Simulation summary

When Y3NTe3 [P21/c] is calculated with r2SCAN+rVV10, the elastic shear modulus is 24 GPa and the tensile modulus is 62 GPa.
When the (10-1) face of AlMnB [C2/m] is calculated with r2SCAN, the surface energy is 1.9 J/m^2.
We ran r2SCAN on the (011) face of y-yttrium pyrosilicate and found that its surface energy is 1.2 J/m^2.
We ran r2SCAN on the (102) face of AlCd2AgSe4 [I-42m] and found that its surface energy is 0.4 J/m^2.
When CoNa2O3 [Cmc21] is calculated with r2SCAN, the formation energy from the elements is -1.5 eV/atom.
When CuSbSe [Pbcn] is calculated with r2SCAN, the computed electronic band gap is 0.0 eV.
When CuLa [Pnma] (temperature: 1100, phases: melt) is calculated with r2SCAN, the ρ_melt at T = 1100 K from ab initio MD is 6.41 g/cc, the atomic diffusivity D_avg (melt, 1100 K, AIMD) is 1.2 10⁻⁵ cm²/s and the g(E_F) of the melt at T = 1100 K from ab initio MD is 0.93 per eV and atom.
When PbFe3Si2 [P6/mmm] is calculated with r2SCAN, the maximum on-site magnetic moment is 2.29 μ_B, the spontaneous magnetization is 0.00 T, the absolute value of the spin polarization at E_F is 0.00 % and the lowest energy among non-FM spin configurations, referenced to FM is -48 meV per magnetic atom.
When ZrTi4Be5 [P4/mmm] is calculated with PBEsol+DMFT at 600 K with a fixed double counting, the smaller of the magnetic-ion shares of the valence and conduction band edge states in DMFT, taken as 0 when no gap exists or a wide band sets it is 0.00 %.
When NiLaLi [Cmcm] is calculated with r2SCAN, the net spin moment is 0.0 μB per atom.
We ran r2SCAN on SnCaN2 [P-4m2] (spin polarisation off) and found that its elastic shear modulus is 25.8 GPa and its tensile modulus is 72.1 GPa.
When V2Ti3Ge3 [P63/mcm] (double counting: fixed, kelvin: 600) is calculated with r2SCAN+DMFT at 600 K with a fixed double counting, the smaller of the magnetic-ion shares of the valence and conduction band edge states in DMFT, taken as 0 when no gap exists or a wide band sets it is 0.00 %.
We ran r2SCAN on CdHgSeS [R3m] and found that its elastic shear modulus is 15 GPa and its tensile modulus is 41 GPa.
When SnSi2O6 [C2/c] is calculated with r2SCAN, the elastic shear modulus is 66 GPa and the tensile modulus is 165 GPa.
When SnRb2As2Se6 [P-3] is calculated with HSE06, the computed electronic band gap is 1.2 eV.
We ran r2SCAN on vanadium monosulfide [P63/mmc] and found that its elastic shear modulus is 66 GPa and its tensile modulus is 162 GPa.
When zinc-blende cadmium selenide [F-43m] is calculated with r2SCAN+rVV10, the computed electronic band gap is 1.0 eV. Measurements on CdSe (F-43m) find a band gap of 1.7 eV (zincblende, 300 K).
When the (112) face of PaYO4 [I41/amd] is calculated with r2SCAN, the ionization potential is 6.6 eV.
When TaTi5N6 [P63/mmc] is calculated with r2SCAN, the formation energy from the elements is -1.8 eV/atom.
We ran r2SCAN+U on K2MoF5 [C2/c] and found that its maximum on-site magnetic moment is 1.73 μ_B, its spontaneous magnetization is 0.00 T and its lowest energy among non-FM spin configurations, referenced to FM is -2 meV per magnetic atom.
When TiAl3C3 [P63/mmc] is calculated with r2SCAN, the elastic shear modulus is 146 GPa and the tensile modulus is 350 GPa.
We ran r2SCAN on CsTaP2O8 [P-3m1] and found that its net spin moment is 0.0 μB per atom.
We ran r2SCAN+D4 on the (011) face of diphosphorus tetrabromide [P-1] and found that its surface energy is 0.1 J/m^2.
We ran r2SCAN on LiScGe [P4/nmm] and found that its B_0 is 64 GPa.
We ran r2SCAN on GaCo4Y4 [C2/m] and found that its crystallographic density D_x is 6.21 g/cc, its E_hull (compound itself excluded from the hull) is 56 meV atom⁻¹, its E_coh is 4.47 eV/atom and its electronic density of states at the Fermi level N(E_F) is 0.60 per eV per atom.
When VTeS [C2/m] (spin polarisation off) is calculated with r2SCAN+rVV10, the computed electronic band gap is 0.0 eV.
When Ca2SrBaSi2O8 [P-3] is calculated with r2SCAN, the crystallographic density D_x is 3.90 g/cc, the E_hull (compound itself excluded from the hull) is 79 meV atom⁻¹ and the E_coh is 6.09 eV/atom.
When TiZrB4 [P6/mmm] is calculated with the RPA on formation and cohesion (on r2SCAN's orbitals) (remark: from hcp Zr and hcp Ti), the energy of formation from the elements within the RPA is -1.04 eV/atom.
We ran r2SCAN on the (310) face of Au7Pd3 [C2/m] and found that its surface energy is 1.2 J/m^2.
We ran r2SCAN on Ca3Si4P6 [P21/m] and found that its crystallographic density D_x is 2.54 g/cc, its E_hull (compound itself excluded from the hull) is 59 meV atom⁻¹ and its E_coh is 4.20 eV/atom.
We ran r2SCAN+rVV10 on SrBaNBr [R-3m] and found that its B_0 is 48 GPa.
We ran r2SCAN on Ga2Cu3Sr [Cmmm] and found that its average volume per atom is 17 Å³/atom.